InAlGa2As4 in No. 8; HISS (remark: doubtful: it includes the strain energy of another functional's geometry); ΔE_mix vs. Cm InAl3As4 and Cm InGa3As4 1.152 meV per atom